Simulation summary

- CdGdRbS₃ (Cmcm): r2SCAN+rVV10 mh* (∥ b) 0.88 mₑ, hole eff. mass (a direction) 2.3 mₑ, hole effective mass along the c axis 4.4 mₑ
- WCs₃F₈ (I4̄2m): r2SCAN+U in-plane (ab) hole effective mass 26 mₑ
- Ca6MoO8 (I4/mmm): r2SCAN+U in-plane (ab) hole effective mass 38 mₑ
- CmAtBr₂ (C2/m): r2SCAN+rVV10 hole effective mass along [101] 0.45 mₑ, mh* (∥ b) 1.8 mₑ, effective hole mass 2° away from the [101̄] direction 6.2 mₑ
- LiCsSeO₄ (P31c): DFT (r2SCAN) in-plane (ab) hole effective mass 8.8 mₑ, hole effective mass along the c axis 2.4 mₑ
- La₂N₂S (C2/c): DFT (r2SCAN) mh* (∥ b) 0.31 mₑ, hole eff. mass (35° from c) 1.5 mₑ, hole mass 35° off the bc-plane normal 7.3 mₑ
- CaAtF (P4/nmm): r2SCAN+rVV10 in-plane (ab) hole effective mass 0.45 mₑ
- AgPtKH₆ (P312): DFT (r2SCAN) in-plane (ab) hole effective mass 0.50 mₑ, hole effective mass along the c axis 3.8 mₑ
- AlGa₃Cu₄Se₈ (P1): DFT (r2SCAN) effective mass of holes at 33° to the ac-plane normal 0.54 mₑ, hole effective mass at 10° from the a axis 0.83 mₑ, valence-band hole effective mass at an angle of 27° to the reciprocal axis c* 0.84 mₑ
- WLa₂LiO₆ (P2₁/c): r2SCAN+U mh* (∥ b) 9.1 mₑ, hole mass 16° off the bc-plane normal 13 mₑ
- CoAcRbO₄ (P2₁/m): r2SCAN+U hole eff. mass (a direction) 29 mₑ, mh* (∥ b) 49 mₑ
- TaPbF₇ (P2₁/m): DFT (r2SCAN) effective hole mass 4° away from the [101̄] direction 1.5 mₑ, effective hole mass 23° away from the [101] direction 3.8 mₑ, mh* (∥ b) 5.8 mₑ